densified amorphous SiO2 network, one Ne atom, single-cell bottleneck in a ring containing 8 silicon and 8 oxygen atoms, center-to-nearest-atom distance 1.85 Å in the pristine glass, closest approach 2.28 Å between Ne and O
functional: r2SCAN+rVV10
remark: the glass is a bond-switching model
site-to-site jump distance across the barrier: 4.7 Å
greatest start-to-end displacement of an atom of the glass matrix in the activated hop: 0.3 Å
energy barrier for that single jump from its higher-energy side at coarser settings: 0.57 eV
diffusion barrier of that individual hop from its more stable site, with coarser settings: 0.85 eV